First-principles data

| Crystal | Symmetry | Method | Remark | Bulk elastic modulus [GPa] |
|---|---|---|---|---|
| tetragonal Zr₂VMnGe₂ | P4̄m2 | GGA-PBEsol | doubtful | 149 |
| orthorhombic Pd₂SnP | Pnma | PET-MAD-S 1.6 (machine-learned potential) | - | 114 |
| orthorhombic GdPd₂Si₂ | Fmmm | SevenNet-0 (machine-learned potential) | - | 125 |
| CaAuAs | P63mc | r²SCAN | doubtful | 69 |
| monoclinic Cd₂Sn₂P₃As | C2 | GGA-PBEsol | - | 62 |
| Mo3Co5 | Cmmm | PET-OMat-S (machine-learned potential) | - | 235 |
| monoclinic Ta₃Si₅Ge | C2 | PET-OMat-S (machine-learned potential) | - | 175 |
| monoclinic Ti₂V₂Si₂C | Cm | MACE-MPA-0 (machine-learned potential) | - | 152 |
| hexagonal SrZnOTe | P6₃mc | GGA-PBEsol | - | 52 |
| rhombohedral Ba₂AuO₂Cl | R3̄m | GGA-PBEsol | - | 47 |
| orthorhombic Ge₂SnSiO₈ | Imm2 | MACE-MPA-0 (machine-learned potential) | - | 211 |
| hexagonal CrMoPt₆ | P6̄m2 | r²SCAN | - | 259 |
| monoclinic Bi₅SbSe₂Te₇ | Cm | PET-OMat-S+D3(BJ) (machine-learned potential) | - | 40 |
| TaTiFe | Imma | PET-OMat-S (machine-learned potential) | - | 174 |
| rhombohedral Pt₅Cu₃ | R3̄m | GGA-PBEsol | - | 245 |
| orthorhombic Sc₃AlO₆ | Cmc2₁ | GGA-PBEsol | - | 173 |